Compound, Space group, Case, Method, Remark, Result
"SiF₄/GaAs(110), clean surface", -, "coverage 0.74 per nm², intact", RPBE-D3//r²SCAN+rVV10, the same calculation in r2SCAN+rVV10 missed its lab check, ΔE_ads (negative means binding) -0.25 eV
"OH adsorbed on Si(111), with one OH on each top Si atom", -, "coverage 0.87 per nm², intact", r²SCAN+rVV10, an idealized termination; a bond of the surface opens; some Bader basins are ill defined, net QTAIM charge of the adsorbate -0.83 e
gas-phase dissociative ionization e⁻ + Sc(NMe2)2(OH) → Sc(NMe2)2⁺ + OH + 2 e⁻, -, -, r²SCAN-D4//ωB97X-D3(BJ), not checked against measurements, thermochemical threshold Eth(0 K) 10.62 eV
amorphous indium-gallium oxide (2:1 In:Ga), -, "In atom (bonded to 5 O at 2.08 to 2.46 Å), defect-free, quenched sample 4", LAK on r²SCAN geometries, "such values missed their lab check, which had only other elements; a learned potential made the glass", C_Q (e²qQ/h) of ¹¹⁵In -186 MHz
amorphous indium-zinc oxide (1:2 In:Zn), -, "O atom (bonded to 2 In and 2 Zn at 1.99 to 2.20 Å), defect-free, quenched sample 5", LAK on r²SCAN geometries, such values missed their lab check; a learned potential made the glass, nuclear quadrupole coupling constant C_Q of ¹⁷O -1.96 MHz
bulk LaF3, P-3c1, etch reaction LaF3(s) + 2 CF3COOH(g) → LaF(CF3COO)2(g) + 2 HF(g), RPBE//r²SCAN+rVV10, only r2SCAN+rVV10 has a lab check's verdict, overall reaction energy per removed atom 2.31 eV
α-cristobalite SiO2(101) with 4.9 single silanols per nm², -, "reaction Mg-O-H* + ZrCl4 → Mg-O-ZrCl3* + HCl (next cycle's ligand exchange; following O-H* + MgCp2 → O-Mg(C5H5)* + CpH and then O-Mg(C5H5)* + H2O → O-Mg(OH)* + CpH; the grafted Mg is bonded to two O and one OH of the surface), 1.63 nm² cell", rev-vdW-DF2//r²SCAN+rVV10, not checked against measurements; includes a rearrangement of the surface; other bonds change too; the reference surface relaxed to a lower form; the starting fragment isn't quite the equation's; the surface rearranged as it relaxed, energy change on reactant adsorption (adsorbed minus separated) -1.94 eV
"aqueous cleavage of the Si-O bond of Si-OH at a corner of the cube Si8O12, whose other corners bear H (a cluster model of SiO2) by OH⁻", -, "3 further explicit waters, etchant at 1 mol/L, associative path", r²SCAN-D4/SMD//B3LYP-D4, this method missed its lab check; the change with temperature is unreliable, log10 of the per-bond transition state theory rate in s⁻¹ at 80 °C in 1 M etchant 3.2
HF/H₃O⁺-mediated cleavage of the Ge–N bond in aqueous solution (oxidised germanium nitride surface modelled as a GeF₃-NH₂ cluster), -, "3 further explicit waters, etchant at 1 mol/L, its parts already together, associative path", B3LYP-D4/C-PCM, this method missed its lab check, Gibbs free energy at 25 °C of the upper point relative to the lower point (points taken from the ωB97M-V barrier) 100.1 kJ/mol
single Ir adatom at an A step (with a square microfacet) of Pt(111), -, -, transition-state theory on RPBE with PBEsol's prefactor, "the same calculation in r2SCAN+rVV10 missed its lab check on barriers; functionals disagree on its spin; the prefactor is assumed, and may be tenfold off", per-path rate constant for interlayer exchange down the step at 25 °C 4.9e+10 s⁻¹; per-path rate constant for interlayer exchange down the step at 100 °C 1.1e+11 s⁻¹
reaction Al(N(CH3)2)3* → Al(N(CH3)2)2* + N(CH3)2* on Al/Sc-terminated Al3Sc(111) precovered with 15.3 Al per nm², -, 2.03 nm² cell, harmonic transition-state theory on RPBE//rev-vdW-DF2, "the surface itself rearranges; the layer rearranges into a higher form than its reference, and a lower one may exist; may be too fast, as any rise to the separated fragments isn't counted", log10 of the forward rate coefficient in s⁻¹ at 200 °C 5.5; log10 of the forward rate coefficient in s⁻¹ at 300 °C 6.9; log10 of the forward rate coefficient in s⁻¹ at 400 °C 7.9; reactive sticking coefficient at 300 °C (log10) -3.8
Ru, P63/mmc, "solute W on the (0001) surface, unreconstructed, with the B step (close-packed, with a triangular microfacet), on the vicinal (01-19) surface with terraces 10.5 Å wide on average, between A and B steps in turn, one W per 8.1 Å of step, with W in place of a step-edge Ru atom", DFT-PBEsol, -, local magnetic moment on W 0.0 μ_B
transition state of the gas-phase protolysis RhCp(CO)2 + PH3 → Rh(PH2)(CO)2 + CpH, -, singlet path, ωB97X-D3(BJ), -, breaking Rh–C bond length 2.33 Å; order of the breaking rhodium-carbon bond from Mayer analysis 0.59; breaking H–P bond length 1.72 Å; order of the breaking hydrogen-phosphorus bond from Mayer analysis 0.46; d(Rh–P) of the forming bond 2.31 Å; Mayer bond order of the forming Rh-P bond 0.75
"interstitial tin impurity in amorphous hydrogenated carbon (a-C:H, 36% H)", -, "charge +1, Fermi level at mid-gap, mean over cells' lowest sites", r²SCAN+rVV10 on r²SCAN geometries, not checked against measurements; the glass is a bond-switching model; charge or spin leaves the guest in some cells, E_sol (ref. bulk Sn) 2.57 eV; solution energy (atomic Sn reference) -0.82 eV
dissociation step *CCCHCHCHCC → *CCHCHCHCC + *C on the (100) facet of Rh, -, -, harmonic transition-state theory on RPBE//rev-vdW-DF2, "the barrier may be far too high, as the path may not begin at the reactant's lowest pose", "log10 of the forward rate coefficient in s⁻¹ at 200 °C 2.7; log10 of the forward rate coefficient in s⁻¹ at 300 °C 4.7; log10 of the forward rate coefficient in s⁻¹ at 400 °C 6.1; log10 kb (s⁻¹ per site, unit coverages) at 300 °C -2.6"
pristine Mo(110), -, "C atom (in C5H4; bonded to H and 2 C, and to Mo of the surface; one of 2 alike) of the adsorbed product of the step C5H5* → C5H4* + H* (earlier: Cp is adsorbed alone), coverage 0.89 per nm²", r²SCAN ΔSCF on r²SCAN+rVV10 geometries, not checked against measurements; the product may have lower forms, "core-level C 1s binding-energy shift (relative to C bonded to H and 2 C in gaseous CpH, C-C 1.35 to 1.46 Å, after adding the adsorbate-free surface's work function) -1.04 eV; initial-state part of the C 1s shift (relative to C bonded to H and 2 C in gaseous CpH, C-C 1.35 to 1.46 Å, after adding the adsorbate-free surface's work function) 2.02 eV; final-state (screening) part of the C 1s shift (relative to C bonded to H and 2 C in gaseous CpH, C-C 1.35 to 1.46 Å, after adding the adsorbate-free surface's work function) -3.06 eV"